## aqueous [In(CN)(H2O)6]²⁺, pentagonal bipyramidal, singlet, ligand bound by 1 C; ligand, in any protonation state: cyanide
ωB97M-V/SMD//B3LYP-D4 with no outer waters results
In–ligand Wiberg bond order (C donor): 0.65
lowest In–OH2 Wiberg bond index: 0.24
largest In–O(water) Wiberg bond index: 0.32

## charge-compensated Ta-doped polar orthorhombic HfO2 (Pca2_1) with Ta on 12.5% and vacancies on 3.12% of the cation sites, zero stress, single Hf27Ta4O64 SQS, single domain, axis 1 ∥ long axis, axis 3 ∥ P (fluorite reference)
r²SCAN+rVV10 results
remark: not checked against measurements
piezoelectric strain coefficient d33: -2.4 pm/V
piezoelectric strain coefficient d31: -3.5 pm/V
piezoelectric strain coefficient d32: -3.0 pm/V
piezoelectric strain coefficient d15: -2.2 pm/V
piezoelectric strain coefficient d24: 5.3 pm/V
d33,f (clamped film, along c): -4.28 pm/V

## single Sc atom on freestanding graphene with a four-atom vacancy (one C atom and its three neighbours missing)
RPBE on r²SCAN+rVV10 geometries results
remark: the same calculation in r2SCAN+rVV10 missed its lab check
binding energy at the global-minimum site with respect to the free atom, positive if bound: 4.12 eV
saddle-point energy for passing through, measured from the free-atom limit: -3.30 eV
ΔE_min (ref. adatom on pristine sheet): -3.26 eV
transition-state energy for passing through the sheet, relative to an adatom on the pristine sheet: -2.45 eV

## amorphous In-Ga-Zn oxide (In:Ga:Zn = 5:1:6), O atom (neighbours Zn at 1.91 Å (which has 4 O), In at 2.15 Å (5 O), In at 2.35 Å (6 O), In at 2.43 Å (6 O); 2.79 Å from the defect) at an O vacancy (charge +2; the missing O was bonded to 2 In and 2 Zn; nearest metals Zn at 1.9 Å, In at 2.2 Å, In at 2.3 Å, Zn at 2.6 Å and Ga at 3.2 Å), 1 eV broadening, energy scale calibrated to ZnO's measured peak
r²SCAN with a full core hole results
remark: such values missed their lab check; a learned potential made the glass
onset energy of the oxygen K-edge NEXAFS spectrum at the 0.25 Mb level: 531.15 eV
intensity-weighted mean energy of the O K-edge absorption (528–548 eV): 538.17 eV
E_peak (O K-edge XAS, peak 1 of 4): 533.4 eV
E_peak (O K-edge XAS, 2nd of 4 peaks): 537.0 eV
O K-edge absorption peak energy (3rd of 4 peaks): 542.8 eV
O K-edge XANES peak energy (peak 4 of 4): 546.4 eV

## amorphous InGaZnO_x (In/Ga/Zn molar ratio 1/1/2), O atom (bonded to 1 In and 3 Zn at 2.00 to 2.12 Å), defect-free, melt-quenched sample 2
r²SCAN results
remark: such values missed their lab check; a learned potential made the glass
C_Q(¹⁷O): 4.45 MHz
asymmetry parameter of the nuclear quadrupole interaction: 0.16

## bare Ru(0001) versus amorphous HfO2 with 6.7 OH per nm², initial uptake of MoO2Cl2 after the inhibitor (dimethylamino)trimethylsilane (100 Pa; a layer with a one-molecule gap in each cell wherever it stays), precursor at 10 Pa
transition-state theory on r²SCAN+rVV10 (no better than guessing on published processes) results
remark: this method missed its lab check on sticking probabilities; first steps on ideal surfaces, not a film's selectivity; one patch of a glass that a learned potential made; this approach missed its lab check on selectivity; uptake on Ru(0001) may be too high
log10 of the relative uptake rate on Ru(0001) versus HfO2 at 250 °C: 0.0

## bare W(110) versus amorphous Si3N4 with 4.3 NH2 and 4.3 NH per nm², initial uptake of tetrakis(ethylmethylamido)hafnium after the inhibitor trimethoxy(propyl)silane (100 Pa; a layer with a one-molecule gap in each cell wherever it stays), precursor at 10 Pa
transition-state theory on r²SCAN+rVV10 (no better than guessing on published processes) results
remark: this method missed its lab check on sticking probabilities; first steps on ideal surfaces, not a film's selectivity; one patch of a glass that a learned potential made; the slab has a lower form; this approach missed its lab check on selectivity
log10 of the relative uptake rate on W(110) versus Si3N4 at 150 °C: -0.2

## β-Ga2O3 (C2/m), Ba on Ga's site, on the 4i site with 4 O neighbours at a mean 1.85 Å
r²SCAN results
remark: the spin is unsure
number of unpaired electrons (q = +2): 1
number of unpaired electrons (q = 0): 1
number of unpaired electrons (q = -1): 0.0
m_loc(Ba), q = +2, PAW-sphere projection: 0.00 μ_B

## the gas-phase dissociation MoCl3(OEt) → MoCl3 + OEt
B2GP-PLYP-D3(BJ)//ωB97X-D3(BJ) results
remark: not checked against measurements; a structure keeps a stray imaginary mode
BDE at 0 K: 3.48 eV

## NH3 adsorbed on bare tetragonal SrTiO3(001), TiO2-ended, coverage 0.83 per nm², intact
RPBE-D3//r²SCAN+rVV10 results
remark: the real surface's reconstruction is left out
adsorption energy (negative if bound): -1.05 eV

## amorphous InGaZnO_x (In/Ga/Zn molar ratio 2/1/1), In atom (bonded to 6 O; 3.87 Å from the defect) at an O vacancy holding one H (charge -1; as H on metal; the missing O was bonded to 2 In and 1 Ga; nearest metals Ga at 1.5 Å, In at 1.7 Å, In at 2.3 Å, Ga at 3.8 Å and In at 3.9 Å)
r²SCAN results
remark: such values missed their lab check, which had only other elements; a learned potential made the glass; metals trap two of the electrons, and in HSE06 such forms are almost never as stable as charge +1
C_Q (e²qQ/h) of ¹¹⁵In: 137 MHz
asymmetry parameter of the nuclear quadrupole interaction: 0.40

## gas-phase ion-pair formation e⁻ + InMe(NH2) → InMe⁺ + NH2⁻ + e⁻
r²SCAN-D4//ωB97X-D3(BJ) results
remark: not checked against measurements
thermodynamic threshold (T = 0 K): 8.39 eV

## reaction Al(C2H5)2* + ScBr3* → Al(C2H5)2Br* + ScBr2* on the Al/Sc-terminated Al3Sc(111) surface
RPBE//rev-vdW-DF2 results
remark: this method puts whole depositions too far uphill
surface reaction energy ΔE, each adsorbate in its own cell: 0.84 eV

## a-Al2O3 slab with 7.2 surface OH per nm², H2O adsorbed on a full inhibitor layer of aniline (bound by aniline + OH* → C6H6N* + H2O; 4.5 per nm²), slab cell with a surface area of 1.11 nm²
transition-state theory on ωB97M-V//r²SCAN+rVV10 results
remark: r2SCAN+rVV10 missed its lab check on layers' densities and losses; one patch of a glass that a learned potential made; the slab has a lower form
Arrhenius activation energy of molecular desorption at 250 °C: 0.79 eV
decadic logarithm of the molecular desorption rate constant in s⁻¹ at 150 °C: 7.4
decadic logarithm of the molecular desorption rate constant in s⁻¹ at 250 °C: 9.3
decadic logarithm of the molecular desorption rate constant in s⁻¹ at 350 °C: 10.5
decadic logarithm of the molecular desorption rate constant in s⁻¹ at 450 °C: 11.3

## thermal ALD of RhAl on Al/Rh-terminated RhAl(110) from RhF6, then AlI3, then H2, doses: 10 Pa for 2 s then 100 Pa for 10 s then 100 Pa for 10 s, with 5 s purges
a mean-field microkinetic model on rev-vdW-DF2 (worse than guessing on published processes) results
remark: this model missed its lab check; saturation is unsure, as dense layers rebuild the surface; by-products leave only because the model's crowding weakens their binding; self-limited growth; the outcome rests on a by-product's vapour pressure, which is very unsure
net Al atom uptake per ALD cycle at 400 °C: 2.8 atoms/nm²
net Rh atom uptake per ALD cycle at 400 °C: 2.8 atoms/nm²

## NiSi2 (Fm-3m), substitutional Cu impurity at the Ni site (CuNi)
r²SCAN results
remark: not checked against measurements; the real crystal may never be dilute in its defects
defect formation energy relative to the lowest-energy Cu site at the Ni-rich limit where a native defect becomes spontaneous: 1.70 eV
defect formation energy relative to the lowest-energy Cu site at the Si-rich limit where a native defect becomes spontaneous: 0.00 eV
formation energy above that of the most favorable Cu site, for chemical potentials at the middle of their allowed range: 0.57 eV

## gaseous ScH(OH), name: hydrido(hydroxo)scandium
ωB97M-V//ωB97X-D3(BJ) results
remark: not checked against measurements
adiabatic electron affinity EA_ad: 0.60 eV

## amorphous ternary oxide containing gallium and zinc in a mole ratio of 1 to 1, Zn atom (neighbours O at 1.98, 2.01, 2.08 and 2.14 Å; nearest metal Ga at 2.91 Å; 2.14 Å from the defect) at an O vacancy (charge +1; the missing O was bonded to 2 Ga and 1 Zn; nearest metals Ga at 1.8 Å, Zn at 2.1 Å, Ga at 2.6 Å, Zn at 3.2 Å and Ga at 3.5 Å)
r²SCAN results
remark: a learned potential made the glass; this form is never the stable one in HSE06
l = 0 component of the spin population in the atom's PAW augmentation sphere: 0.012 electrons
spin-up minus spin-down p occupancy of the atom's PAW sphere: 0.013 electrons
net spin of d character in the atom's projector augmented-wave sphere: 0.010 electrons

## a-InGaZnO4 (low density, 5.24 g/cc), O atom (bonded to 1 In, 1 Ga and 1 Zn; 2.47 Å from the defect) at interstitial H (charge +1; as a hydroxyl; nearest metals Ga at 2.4 Å, In at 2.6 Å, Zn at 3.2 Å, Zn at 3.4 Å and Ga at 3.8 Å)
r²SCAN results
remark: such values missed their lab check; a learned potential made the glass; the structure isn't a minimum in HSE06; the sign means little, as η is near 1
C_Q(¹⁷O): -4.24 MHz
asymmetry parameter of the nuclear quadrupole interaction: 0.91

## amorphous In-Zn oxide (In:Zn = 1:1), O atom (bonded to 4 In and 1 Zn; to 3 In and 1 Zn without the defect; 3.89 Å from the defect) at an O vacancy holding one H (charge -1; as H on metal; the missing O was bonded to 2 In and 1 Zn; nearest metals In at 1.6 Å, In at 1.8 Å, Zn at 2.3 Å, In at 3.2 Å and In at 3.3 Å)
r²SCAN results
remark: not checked against measurements; a learned potential made the glass; the structure isn't a minimum in HSE06; it may ionize in a larger cell; metals trap two of the electrons, and in HSE06 such forms are almost never as stable as charge +1; without the cell's charged background, about 0.2 eV higher per unit of positive charge; with the core hole its sign may differ
ΔEB(O 1s, initial state) with respect to the pristine-film O average: -0.31 eV
initial-state ΔBE(O 1s) vs. the same atom without the defect: 0.05 eV

## bare tungsten(110), dicarbonyl(methylcyclopentadienyl)(nitrosyl)molybdenum adsorbed on a full inhibitor layer of acetylacetone (enol) (bound by Hacac → C5H7O2* + ½ H2; 2.7 per nm²), less one molecule per cell,, slab cell with a surface area of 1.48 nm²
optB88-vdW//r²SCAN+rVV10 results
remark: not checked against measurements; the adsorbed molecule has taken so much charge that it has all but reacted
adsorption energy for molecular (undissociated) adsorption, negative if favourable: -5.69 eV

## amorphous silicon oxyfluoride (SiOF) whose F atomic fraction is 7% (represented by Si36F8O68), one HCl molecule, static structure, most stable location in one simulation box, center-to-nearest-atom distance in undisturbed glass: 3.05 Å, shortest contact: H···O 2.02 Å
r²SCAN+rVV10 results
remark: the glass is a bond-switching model
highest harmonic frequency from the guest-only partial Hessian: 2800 1/cm
2nd largest harmonic wavenumber of the guest species with the host immobilized: 390 1/cm
3rd highest harmonic eigenfrequency of the guest with the glass immobilised: 300 1/cm
4th highest harmonic frequency of the guest (host atoms fixed): 110 1/cm
5th highest harmonic frequency of the guest (host atoms fixed): 80 1/cm
6th highest harmonic frequency of the guest (host atoms fixed): 50 1/cm

## low-density SiO2 glass, one He atom, static structure, most stable location in one simulation box, center-to-nearest-atom distance in undisturbed glass: 3.08 Å, shortest contact: He···O 3.09 Å
r²SCAN+rVV10 results
remark: the glass is a bond-switching model
highest harmonic frequency from the guest-only partial Hessian: 100 1/cm
2nd largest harmonic wavenumber of the guest species with the host immobilized: 70 1/cm

## an O vacancy near the interface of amorphous HfO2 on amorphous SiO2, 1.2 Å into the amorphous HfO2 from interface 1
TASK results
remark: one site in one model; a metastable level in HSE06; a nearby site is lower; a lower state of another sort isn't counted; a lower structure may be missing; the same calculation in HSE06 missed its lab check
(+2/+1) charge transition level above the a-HfO2 VBM: 3.62 eV